{"compound": "niobium carbide", "space_group": "Fm-3m", "system": "Ir diffusion by exchange with a vacancy, substitutional on the Nb site, paired with V_Nb", "method": "PBEsol on r²SCAN geometries", "remark": "not checked against measurements; the ideal crystal is unstable in this method; activation energies built on it missed their lab check", "migration barrier (in all three dimensions) [eV]": 4.27, "top of the highest hop in which the guest moves (above the lowest guest-vacancy pair) [eV]": 2.40}
{"compound": "diffusion of the pair of substitutional C and a vacancy on Si sites in bulk fluorite NiSi2", "method": "r²SCAN", "remark": "not checked against measurements; the defect's lowest form includes an antisite, and might come apart", "migration barrier [eV]": 1.43}
{"compound": "diffusion of the N vacancy along the Σ7 (321)[-111] symmetric tilt grain boundary in rock-salt TiN", "method": "r²SCAN", "remark": "not checked against measurements", "migration barrier (along [-111]) [eV]": 2.76, "migration barrier (along [1-45]) [eV]": 2.76, "migration barrier in the easiest direction minus the bulk's [eV]": -1.02, "migration barrier in the easiest direction minus the bulk's, plus the segregation energy [eV]": -1.42}
{"compound": "ZrN", "space_group": "Fm-3m", "system": "In migration by the interstitial mechanism", "method": "optB86b-vdW on r²SCAN geometries", "remark": "not checked against measurements", "migration barrier (in all three dimensions) [eV]": 2.70, "solution energy at the highest saddle (against bulk In) [eV]": 14.82, "energy of the true interstitial above the lowest form, where it takes a host atom's site [eV]": 2.12, "migration barrier as a true interstitial, never resting on a host atom's site [eV]": 0.58}
{"compound": "wurtzite beryllium oxide", "system": "interstitial Ru (Ru_i) diffusion, path: the lowest for long-range travel within one plane, charge +1", "method": "PBEsol", "remark": "not checked against measurements", "migration barrier [eV]": 1.15}
{"compound": "indium phosphide", "system": "interstitial Ni (Ni_i) diffusion, path: the lowest for long-range travel, charge 0", "method": "HSE06", "migration barrier [eV]": 0.79}
{"compound": "diffusion of the pair of substitutional Si and a vacancy on Ni sites in bulk CsCl-type NiAl", "method": "PBEsol", "remark": "not checked against measurements; the defect's lowest form includes an antisite, and might come apart; a path might leave an antisite behind", "migration barrier [eV]": 2.38}
{"compound": "bixbyite yttrium oxide", "system": "interstitial In (In_i) diffusion, path: the lowest for long-range travel, charge +3", "method": "HSE06", "remark": "not checked against measurements", "migration barrier [eV]": 1.44, "migration volume (positive if pressure raises the barrier) [Å³]": 6.3, "slope of the migration barrier with tensile biaxial strain in the (001) plane (minimum over orientations) [meV/%]": -246, "slope of the migration barrier with tensile biaxial strain in the (001) plane (maximum over orientations) [meV/%]": 61, "slope of the migration barrier with tensile strain under uniaxial stress along [110] (minimum over orientations) [meV/%]": -190, "slope of the migration barrier with tensile strain under uniaxial stress along [110] (maximum over orientations) [meV/%]": 81}
{"compound": "Mo2C", "space_group": "Pbcn", "system": "Be migration by the vacancy mechanism, on Mo's site, paired with a vacancy of Mo, axes a < c < b", "method": "PBEsol on r²SCAN geometries", "remark": "not checked against measurements; activation energies built on it missed their lab check", "migration barrier (along [001]) [eV]": 2.47, "upper bound on the migration barrier (within the (010) plane) [eV]": 2.87, "upper bound on the migration barrier (in all three dimensions) [eV]": 3.04, "top of the highest hop in which the guest moves (above the lowest guest-vacancy pair) [eV]": 1.16}
{"compound": "diffusion of the pair of substitutional Cl and a vacancy on Sc sites along the Σ5 (210)[001] symmetric tilt grain boundary in L12 Al3Sc", "method": "PBEsol", "remark": "not checked against measurements; a path might leave an antisite behind; a lower path may exist", "migration barrier (along [001]) [eV]": 1.97}
{"compound": "diffusion of the interstitial O in bulk RuAl", "method": "PBEsol", "remark": "the same calculation in r2SCAN missed its lab check", "migration barrier [eV]": 1.38}
{"compound": "CoSi2", "space_group": "Fm-3m", "system": "Os migration by the vacancy mechanism, on Co's site, paired with a vacancy of Co", "method": "RPBE on r²SCAN geometries", "remark": "not checked against measurements; an upper bound; activation energies built on it missed their lab check", "migration barrier (in all three dimensions) [eV]": 2.04, "top of the highest hop in which the guest moves (above the lowest guest-vacancy pair) [eV]": 1.55}
{"compound": "tantalum", "space_group": "P42/mnm", "system": "interstitial Li (Li_i) diffusion", "method": "optB86b-vdW on r²SCAN geometries", "remark": "not checked against measurements; activation energies built on it missed their lab check", "migration barrier (along [001]) [eV]": 0.74, "migration barrier (in all three dimensions) [eV]": 0.78}
{"compound": "tungsten mononitride", "space_group": "Pm-3m", "system": "interstitial Fe (Fe_i) diffusion", "method": "r²SCAN", "remark": "not checked against measurements; a lower path may be missing", "migration barrier (in all three dimensions) [eV]": 6.93, "solution energy at the highest saddle (against bulk Fe) [eV]": 7.54}
{"compound": "TaN", "space_group": "P-6m2", "system": "Na migration by the vacancy mechanism, on Ta's site, paired with a vacancy of Ta", "method": "RPBE on r²SCAN geometries", "remark": "not checked against measurements; a structure wasn't relaxed in its final electronic state; activation energies built on it missed their lab check", "migration barrier (within the (001) plane) [eV]": 3.13, "upper bound on the migration barrier (in all three dimensions) [eV]": 4.33, "top of the highest hop in which the guest moves (above the lowest guest-vacancy pair) [eV]": 0.73}
{"compound": "diffusion of the W self-interstitial along the coincidence interface of tetragonal WSi2(110) with Ti-terminated TiN(111)", "system": "matched at 4:9 surface cells, rotated by 0.2°, TiN strained by 1.2% and 0.4%", "method": "r²SCAN", "remark": "this method missed its lab check; an idealized interface; may depend on the cell's width; the defect's lowest form includes an antisite, and might come apart; a path might leave an antisite behind", "migration barrier (along [-111]) [eV]": 2.79, "migration barrier (in the plane, perpendicular to [-111]) [eV]": 2.79, "migration barrier in the easiest direction minus the bulk's [eV]": 1.14, "migration barrier in the easiest direction minus the bulk's, plus the segregation energy [eV]": -2.71}